Simulation summary

At the DFT-HSE06 level, LaLuNb$_2$O$_8$ (space group P2, #3) shows an a of 5.164 angstrom, a b of 5.571 angstrom and a c lattice constant of 5.360 angstrom. According to DFT-r2SCAN, Sr$_2$HgGe (space group Fm-3m, #225) has an a of 7.804 angstrom. According to DFT-r2SCAN, Si$_\text{Sb}$ in Ba$_2$Sr$_2$Sb$_2$O (space group I4/mmm, #139) (1 in every 10 substituted) has an a of 5.067 angstrom, a c lattice constant of 18.04 angstrom, an average bond length at the dopant site (9 nearest neighbors) of 3.495 angstrom and a ΔV$_{atom}$/V$_{atom}$ of -0.686 %. According to DFT-r2SCAN, O$_\text{N}$ (next to 6 Ti) in ScTiSnN (space group P-3m1, #164) (1 in every 8 substituted) has an a of 3.236 angstrom, a c lattice constant of 13.85 angstrom, an average bond length at the dopant site (6 nearest neighbors) of 2.152 angstrom and a ΔV$_{atom}$/V$_{atom}$ of 0.229 %. At the DFT-r2SCAN level, Ag$_\text{Cu}$ in Ti$_3$Co$_2$Cu$_3$ (space group P-62m, #189) (1 in every 9 substituted) shows an a of 6.586 angstrom, a c lattice constant of 2.852 angstrom, an average bond length at the dopant site (12 nearest neighbors) of 2.780 angstrom and a ΔV$_{atom}$/V$_{atom}$ of 1.478 %. At the DFT-r2SCAN level, SrPtCuAl₅ (space group Imm2, orthorhombic) shows an a of 4.078 angstrom, a b of 7.292 angstrom, a c lattice constant of 9.904 angstrom, a mass density of 5.425 g/cm³, a ⟨d$_{NN}$⟩ of 2.542 angstrom and a minimum atomic pair distance r$_{min}$ of 2.340 angstrom. At the DFT-r2SCAN level, La$_2$PdAu$_3$Ge$_4$ (space group P-4m2, #115) shows an a of 4.459 angstrom and a c lattice constant of 10.41 angstrom. At the DFT-r2SCAN level, Ti substituting for V (site 3 of 4) in V2Nb2C3Si (space group P3m1) (25% Ti) shows an a of 3.079 angstrom, a c lattice constant of 22.41 angstrom, an average bond length at the dopant site (6 nearest neighbors) of 2.177 angstrom and a ΔV$_{atom}$/V$_{atom}$ of 1.217 %. At the DFT-r2SCAN level, BaPdCuGa$_2$ (space group Cmme, #67) shows an a of 6.185 angstrom, a b of 6.234 angstrom and a c lattice constant of 10.97 angstrom. At the DFT-r2SCAN level, Re$_\text{In}$ in cubic InN (1 in every 16 substituted) shows an a of 5.004 angstrom, an average bond length at the dopant site (4 nearest neighbors) of 1.926 angstrom and a ΔV$_{atom}$/V$_{atom}$ of 0.283 %. At the DFT-r2SCAN level, Zr substituting for Nb (next to 8 Nb) in Nb9Mo7 (space group Pm-3m) (1 in 18) shows an a of 6.467 angstrom, an average bond length at the dopant site (8 nearest neighbors) of 2.857 angstrom and a ΔV$_{atom}$/V$_{atom}$ of 0.582 %. According to DFT-r2SCAN, Ba$_2$Pd$_6$GaAs (space group R-3m, #166) has an a of 6.666 angstrom and a c lattice constant of 17.08 angstrom. According to DFT-r2SCAN, SrClBr (space group Pm, #6) has an a of 5.661 angstrom, a b of 4.701 angstrom and a c lattice constant of 7.595 angstrom. At the DFT-r2SCAN level, Cl$_\text{B}$ in WB (space group C2/c, #15) (1 in every 14 substituted) shows an a of 3.178 angstrom, a b of 8.656 angstrom, a c lattice constant of 3.143 angstrom, an average bond length at the dopant site (2 nearest neighbors) of 2.288 angstrom and a ΔV$_{atom}$/V$_{atom}$ of 4.478 %. According to DFT-HSE06, Zn17CdSe18 (space group Cm) has an a of 7.009 angstrom, a b of 12.14 angstrom and a c lattice constant of 19.99 angstrom. At the DFT-r2SCAN level, Ga substituting for Ge in BaAg2Ge2 (space group I4/mmm) (25% Ga) shows an a of 4.672 angstrom, a c lattice constant of 10.57 angstrom, an average bond length at the dopant site (5 nearest neighbors) of 2.684 angstrom and a ΔV$_{atom}$/V$_{atom}$ of 0.324 %.